Calculated properties

We ran HSE06 on rhombohedral RbPt2Se3 (#166) and found that its computed min. direct gap is 1.720 eV.